Calculated properties

According to hybrid DFT (HSE06), the (001) surface of Rb2Li2GeO4 in P-1 (ending in Rb over O, from the bulk band edges) has an ionisation energy of 4.45 eV.
According to DFT (r2SCAN), a (331)-oriented surface of spinel Cr4CuFeS8 (a half layer of S termination above Cr, Fe, a half layer of S, 2 S, 2 Cr (out of 3 Cr) and 2 S, from the bulk band edges) has an ionisation energy of 5.83 eV.
According to DFT (r2SCAN), a (10-10)-oriented surface of demartinite (F6K2Si) (a half layer of K termination above F, from the bulk band edges) has an ionisation energy of 7.69 eV.
At the hybrid DFT (HSE06) level, the (110) surface of K2MnF4 in I4/mmm (ending in half a plane of F over K2MnF2, from the bulk band edges) shows an ionisation energy of 6.01 eV.
According to DFT (r2SCAN), a (01-12)-oriented surface of B2InO6Sc in R-3 (a half layer of B2O2 termination above 2 O, from the bulk band edges) has an ionisation energy of 8.19 eV.
According to DFT (r2SCAN), a (10-12)-oriented surface of CdSSeZn in P3m1 (a half layer of S termination above Zn, from the bulk band edges) has an ionisation energy of 6.63 eV.
At the DFT (r2SCAN) level, a (211)-oriented surface of YWB4 (yttrium tungsten boride) in Pbam (YWB4 termination above YWB4, from the bulk band edges) shows an ionisation energy of 4.28 eV.
According to hybrid DFT (HSE06), a (0001)-oriented surface of Bi2MnTe4 (bismuth manganese telluride) in R-3m (Te termination above Bi, from the bulk band edges) has an ionisation energy of 5.03 eV.
At the hybrid DFT (HSE06) level, a (010)-oriented surface of wurtz-stannite AgCd2GaSe4 (Cd2Se2 termination above GaSe, from the bulk band edges) shows an ionisation energy of 6.32 eV.
According to hybrid DFT (HSE06), a (331)-oriented surface of half-Heusler RhSnTa (a half layer of Ta termination above Sn, from the bulk band edges) has an ionisation energy of 4.85 eV.
At the hybrid DFT (HSE06) level, a (100)-oriented surface of orthorhombic Ru2Si3 (Si termination above Si and Ru, from the bulk band edges) shows an ionisation energy of 5.20 eV.
According to DFT (r2SCAN), a (001)-oriented surface of double perovskite GdO6SbSr2 (2 O termination above GdSb, from the bulk band edges) has an ionisation energy of 5.68 eV.
According to hybrid DFT (HSE06), a (01-12)-oriented surface of O6TeW in R-3 (a half layer of O termination above 2 O and WTe, from the bulk band edges) has an ionisation energy of 9.42 eV.
At the r2SCAN+U level, a (100)-oriented surface of KNa2FeO3 (potassium sodium iron oxide) in Pnma (a half layer of Na4O2 termination above KFeO, from the bulk band edges) shows an ionisation energy of 3.31 eV.
According to DFT (r2SCAN), the (110) surface of Sb3O4Cl in P2/c (ending in Sb over O, from the bulk band edges) has an ionisation energy of 5.88 eV.
At the DFT (r2SCAN) level, a (100)-oriented surface of Mg2ZrO4 (magnesium zirconium oxide) in C2/m (O termination above Mg, from the bulk band edges) shows an ionisation energy of 6.51 eV.
According to hybrid DFT (HSE06), the (11-3) surface of MgZnSe2 in Cm (ending in MgZnSe2 over MgZnSe2, from the bulk band edges) has an ionisation energy of 6.58 eV.
According to hybrid DFT (HSE06), a (112)-oriented surface of CuAu-I ordered As2GaIn (As termination above InGa, from the bulk band edges) has an ionisation energy of 5.16 eV.
According to r2SCAN+U, a (10-11)-oriented surface of 9R-BaMnO3 in R-3m (BaO termination above Ba, from the bulk band edges) has an ionisation energy of 3.96 eV.
At the DFT (r2SCAN) level, the (101) surface of K4GeO4 in P-1 (ending in K over K and 2 O, from the bulk band edges) shows an ionisation energy of 2.78 eV.
According to hybrid DFT (HSE06), a (100)-oriented surface of MgZn3S4 (magnesium zinc sulfide) in P-43m (a half layer of Zn termination above 2 S, from the bulk band edges) has an ionisation energy of 6.51 eV.
At the hybrid DFT (HSE06) level, a (001)-oriented surface of Gd2ZnO4 (gadolinium zinc oxide) in C2/m (O termination above Gd, from the bulk band edges) shows an ionisation energy of 6.84 eV.
According to r2SCAN+rVV10, a (001)-oriented surface of Ba2Bi2O2S3 in C2/m (a half layer of S termination above Bi, from the bulk band edges) has an ionisation energy of 5.25 eV.
According to hybrid DFT (HSE06), the (01-12) surface of NiF3 in R-3 (ending in F over 2 F, from the bulk band edges) has an ionisation energy of 10.40 eV.
According to DFT (r2SCAN), a (10-11)-oriented surface of BaZn2F6 (barium zinc fluoride) in P-31m (F termination above F and Zn, from the bulk band edges) has an ionisation energy of 7.90 eV.
At the hybrid DFT (HSE06) level, a (010)-oriented surface of Cu2WO4 (copper tungsten oxide) in P-1 (a half layer of O termination above a half layer of O and CuW, from the bulk band edges) shows an ionisation energy of 6.76 eV.
At the DFT (r2SCAN) level, a (001)-oriented surface of CrFInO4 in C2/m (F termination above InO2, from the bulk band edges) shows an ionisation energy of 9.59 eV.
At the DFT (r2SCAN) level, a (01-12)-oriented surface of huntite-type B4Ga3O12Y (O termination above GaBO (out of YGaB2O2), O and O, from the bulk band edges) shows an ionisation energy of 7.70 eV.
When CdS (phase not stated) is measured, the ionisation energy is 7.26 eV (photothreshold). At the r2SCAN+rVV10 level, a (01-12)-oriented surface of CdS (cadmium sulfide) in R3m (a half layer of Cd termination above S and S, from the bulk band edges) shows an ionisation energy of 6.40 eV.
According to DFT (r2SCAN), a (10-1)-oriented surface of ErHO2 in P21/m (H termination above O, from the bulk band edges) (remark: 4f levels left out) has an ionisation energy of 5.82 eV.
At the hybrid DFT (HSE06) level, a (11-1)-oriented surface of AlCuSTe in Cc (Cu termination above S and Cu, from the bulk band edges) shows an ionisation energy of 5.66 eV.
According to DFT (r2SCAN), a (001)-oriented surface of HfO2 (hafnium oxide) in P42/nmc (O termination above Hf, from the bulk band edges) has an ionisation energy of 8.31 eV.